r²SCAN run on Y7In3C2 [Cmmm] finished: n(C 2p) per atom summed over filled states = 3.4, occupied C 2p band centre relative to EF = -2.29 eV
r²SCAN run on rhombohedral Pb₃Nb₄O₁₃ [R3m] finished: n(Pb 6s) per atom summed over filled states = 1.8, occupied Pb 6s band center relative to the valence band maximum = -5.14 eV, n(Pb 6p) per atom summed over filled states = 0.9, occupied Pb 6p band center relative to the valence band maximum = -2.50 eV, n(Nb 4d) per atom summed over filled states = 2.5, occupied Nb 4d band center relative to the valence band maximum = -3.74 eV
r²SCAN run on orthorhombic MgAgSb [Pnma] finished: n(Ag 4d) per atom summed over filled states = 9.9, occupied Ag 4d band centre relative to EF = -5.53 eV, n(Sb 5s) per atom summed over filled states = 1.8, occupied Sb 5s band centre relative to EF = -9.82 eV, n(Sb 5p) per atom summed over filled states = 4.6, occupied Sb 5p band centre relative to EF = -3.04 eV
r²SCAN run on La5PtIn2 [Pbam] finished: n(In 5s) per atom summed over filled states = 1.2, occupied In 5s band centre relative to EF = -5.17 eV, n(In 5p) per atom summed over filled states = 2.2, occupied In 5p band centre relative to EF = -1.05 eV
r²SCAN run on monoclinic LaAu₃Ge₂ [C2/m] finished: n(La 5d) per atom summed over filled states = 2.1, occupied La 5d band centre relative to EF = -2.91 eV, n(La 4f) per atom summed over filled states = 0.2, occupied La 4f band centre relative to EF = -2.08 eV, n(Au 5d) per atom summed over filled states = 9.6, occupied Au 5d band centre relative to EF = -5.05 eV
r²SCAN run on monoclinic Rb₂KTlF₆ [C2/m] finished: n(Rb 4p) per atom summed over filled states = 6.0, occupied Rb 4p band center relative to the valence band maximum = -7.19 eV, n(K 3p) per atom summed over filled states = 6.0, occupied K 3p band center relative to the valence band maximum = -9.35 eV, n(Tl 6s) per atom summed over filled states = 0.6, occupied Tl 6s band center relative to the valence band maximum = -4.11 eV
r²SCAN run on monoclinic Ag₂PbMgF₆ [P2₁/c] finished: n(Ag 4d) per atom summed over filled states = 9.9, occupied Ag 4d band center relative to the valence band maximum = -0.74 eV, n(Pb 6s) per atom summed over filled states = 1.9, occupied Pb 6s band center relative to the valence band maximum = -5.08 eV, n(Pb 6p) per atom summed over filled states = 0.7, occupied Pb 6p band center relative to the valence band maximum = -4.15 eV
r²SCAN+rVV10 run on orthorhombic BaSrMgP₂ [Cmc2₁] finished: n(Ba 5p) per atom summed over filled states = 6.0, occupied Ba 5p band center relative to the valence band maximum = -12.99 eV, n(P 3p) per atom summed over filled states = 5.0, occupied P 3p band center relative to the valence band maximum = -1.27 eV
r²SCAN run on orthorhombic Sr₂NiZnGa₂ [Ibam] finished: n(Ga 4p) per atom summed over filled states = 3.1, occupied Ga 4p band centre relative to EF = -1.92 eV
r²SCAN run on α-P₃N₅ [C2/c] finished: n(P 3p) per atom summed over filled states = 1.4, occupied P 3p band center relative to the valence band maximum = -7.23 eV, n(N 2p) per atom summed over filled states = 4.3, occupied N 2p band center relative to the valence band maximum = -4.07 eV
r²SCAN+rVV10 run on tetragonal In₂SnGeBr₆ [P4mm] finished: n(Ge 4s) per atom summed over filled states = 1.9, occupied Ge 4s band center relative to the valence band maximum = -7.62 eV, n(Ge 4p) per atom summed over filled states = 1.7, n(Br 4p) per atom summed over filled states = 5.3, occupied Br 4p band center relative to the valence band maximum = -3.78 eV
r²SCAN run on NpTaO6 [C2/m] finished: n(O 2p) per atom summed over filled states = 4.6, occupied O 2p band center relative to the valence band maximum = -2.24 eV